Simulation summary

formula	space group	case	method	remark	result	experiment
CsCl-type RuSi	Pm$\bar{3}$m	-	r2SCAN+rVV10//rev-vdW-DF2 in VASP	-	heat of formation -0.7 eV atom⁻¹	RuSi (phase not stated): formation enthalpy = -67 kJ/mol (298 K)
clean m-ZrO$_{2}$($\bar{1}$11)	-	reaction Zr* + Hdmae(g) → Zr(dmae)* + H* (on O) (dmae = 2-dimethylaminoethoxide) at a top Zr atom (originally bonded to 6 O), A = 1.33 nm² per surface cell	r2SCAN+rVV10	not checked against measurements	reaction energy of ligand uptake -2.69 eV	-
gaseous Si(NMe2)(OMe)2⁻	-	singlet, anion of: (dimethylamido)dimethoxosilicon	ωB97X-D3(BJ)	-	Hirshfeld charge on Si 0.02 e; net Hirshfeld charge on the dimethylamide ligand -0.35 e; min. Hirshfeld charge, single OCH3 ligand -0.34 e; maximum methoxo ligand charge (Hirshfeld) -0.33 e	-
formation of BCl$_{2}$SiH$_{2}$Cl from BCl$_{3}$ and SiH$_{2}$ via gas-phase insertion	-	-	ωB97X-D3(BJ)	-	Hirshfeld charge on B in the product 0.07 e; Hirshfeld charge on Si in the product 0.26 e	-
hydroxylated α-Al$_{2}$O$_{3}$(0001) (15.3 bridging OH/nm²)	-	Zr atom (in C4H12N2Zr; bonded to 2 N, and to 3 O of the surface) of the adsorbed product of the step O-H* + O-Zr(NMe2)3* → (O)2Zr(NMe2)2* + HNMe2 (earlier: Zr(NMe2)4 binds at O-H and loses NMe2 as HNMe2), at a coverage of 0.73/nm²	HSE06 ΔSCF on r2SCAN+rVV10 geometries	its lab check passed, but had no case like this; its calibration, in a metal, may not carry over; the product may have lower forms; less sure for a transition metal in a compound	zirconium 3d5/2 ionisation energy referred to the adsorbate-free surface's vacuum level after calibration against a single measured line 184.92 eV	-
the gas-phase reaction TeH(tBu) → TeH2 + Me2C=CH2	-	-	ωB97M-V//PBE0-D3(BJ)	not checked against measurements; spin-contaminated	single-step enthalpy barrier at 298 K 204.5 kJ mol⁻¹; Gibbs free energy of activation at 298 K and 1 bar (one step) 194 kJ mol⁻¹; Gibbs free energy of activation at 500 K and 1 bar (one step) 189 kJ mol⁻¹; Gibbs free energy of activation at 700 K and 1 bar (one step) 186 kJ mol⁻¹	-
H-terminated Si(100)-(2×1), one H per surface dimer atom	-	reaction PCl3 → PCl2* + Cl* (opening one of the surface's Si-Si bonds), slab cell with a surface area of 1.18 nm²	optB88-vdW//r2SCAN+rVV10	r2SCAN+rVV10 missed its lab check on barriers	transition-state energy relative to the adsorbed state 1.52 eV; ΔE$_{TS}$ (vs. separated reactants) 1.09 eV	-
interstitial O in a stack of monoclinic ZrO$_{2}$(010) sandwiched between TiN(001) electrodes	-	interface #2, 2.1 Å from the electrode's outermost atomic layer, 9.2×10¹³/cm²	DFT-HSE06	one site in one model; the defect moves or rebonds away from this site; includes a wider rearrangement of the stack; not checked against measurements	E$_{f}$(E$_{F}$,electrode) relative to molecular O$_{2}$ -5.32 eV	-
scission of surface-bound CCHCC into surface-bound CCHC and a carbon adatom on Rh(211)	-	-	harmonic transition-state theory on rev-vdW-DF2	this method missed its lab check on barriers	log₁₀ of the forward rate constant k$_{f}$ (s⁻¹) at 200 °C 3.8; log₁₀ of the forward rate constant k$_{f}$ (s⁻¹) at 300 °C 5.4; log₁₀ of the forward rate constant k$_{f}$ (s⁻¹) at 400 °C 6.6; base-10 logarithm of the per-site reverse rate constant in s⁻¹ at 300 °C and unit coverages 0.2	-
gaseous SnMe3(NiPr2)	-	-	PBE0-D3(BJ)	-	dipole moment μ 0.48 D; energy of the highest occupied molecular orbital -5.54 eV; calculated HOMO-LUMO energy gap 5.19 eV; zero-point correction 793.7 kJ mol⁻¹; absolute entropy at 298 K (standard state) 570 J/(mol K); harmonic wavenumber of the strongest infrared band 777 1/cm	-
wz-GaN with a cation-site Er concentration of 16.7%	-	0 GPa, Ga$_{40}$Er$_{8}$N$_{48}$ quasirandom supercell, single configuration	DFT-PBEsol	not checked against measurements	cell length a 3.281 angstrom; c-axis length 5.247 angstrom	-
the reaction SiCl4* → SiCl3* + Cl* on Si-terminated tetragonal MoSi2(112)	-	-	optB88-vdW//rev-vdW-DF2	not checked against measurements	energy of reaction with all species adsorbed separately -1.46 eV	-